Task: estimate the RPBE ΔSCF on r²SCAN+rVV10 geometries result for a surface Ru atom (bonded to H and 9 Ru; 1.2 Å below the adsorbate-free surface's top heavy atom; one of 3 alike) beside intact adsorbed AlEt3 on Ru(0001), with a quarter layer of O in hcp hollows (2×2) (coverage 0.99 per nm²) (remark: its lab check passed, but had no case like this).
Answer: core-level Ru 3d5/2 binding energy (from the Fermi level, calibrated to one measured line) 279.60 eV and core-level Ru 3d5/2 binding-energy shift (relative to the substrate's own line) -0.40 eV

Q: What does PBEsol ΔSCF on r²SCAN+rVV10 geometries give for a surface Ru atom (bonded to 6 Al and 4 Ru, and to Si of the adsorbate; level with the adsorbate-free surface's top heavy atom) beside reacted SiF4 (split into F3Si (on Ru) and F (on Al and Ru)) on bare RuAl(110) (coverage 1.00 per nm²) (remark: its lab check passed, but had no case like this; its calibration, in a metal, may not carry over; other products may be lower)?
A: The core-level Ru 3d5/2 binding energy (from the Fermi level, calibrated to one measured line) is 278.88 eV.